DFT results

We ran HISS on the (010) surface of monoclinic ZnCdS₂ (Cm) (3.9 Å slab) and found that its VBM depth below vacuum is 7.0 eV.
When the (010) surface of monoclinic Ba₄SbBr₅ (C2/m) (9.8 Å slab) is calculated with DFT-HSE06, the VBM depth below vacuum is 4.3 eV.
We ran DFT (LDA) on the (010) surface of KZrSe2F (P21/m) (7.7 Å film) and found that its VBM depth below vacuum is 5.5 eV.
When the (112̄0) surface of rhombohedral ZrSrPI (R3m) (8.1 Å slab) is calculated with DFT-HSE06 (remark: doubtful), the VBM depth below vacuum is 2.4 eV.
When the (010) surface of monoclinic Sn₂Pb₃S₅ (C2/m) (8.2 Å slab) is calculated with DFT-HSE06, the VBM depth below vacuum is 4.8 eV.
When a 2D sheet of rhombohedral SnS₂ (R3̄m) (2 ML) is calculated with HSE12s, the VBM depth below vacuum is 7.5 eV. When SnS2 (P-3m1) is measured, the ionisation energy is 6.44 eV (single crystal, 300 K, slight surface contamination, possible band bending, XPS).
We ran DFT (LDA) on the (100) surface of BeZn4Se3Te2 (Imm2) (6.1 Å film) and found that its VBM depth below vacuum is 5.5 eV.
When the (110) surface of orthorhombic TiSnAg₂S₄ (Pmn2₁) (10.5 Å slab) is calculated with DFT-HSE06, the VBM depth below vacuum is 6.0 eV.
We ran HSEsol+SOC on the (110) surface of monoclinic Pb₆S₅Te (P2/m) (7.3 Å slab) and found that its VBM depth below vacuum is 5.5 eV.
We ran r2SCAN+D3(BJ) on a 2D sheet of orthorhombic WSTe (Imm2) (2 ML) and found that its VBM depth below vacuum is 4.9 eV.
When the (100) surface of orthorhombic Ba₃SiCl₂ (Immm) (9.4 Å slab) is calculated with DFT-r2SCAN, the VBM depth below vacuum is 2.1 eV.
When a 2D sheet of triclinic BiTe₂Br₄ (P1̄) (2 ML) is calculated with HISS+SOC, the VBM depth below vacuum is 7.3 eV.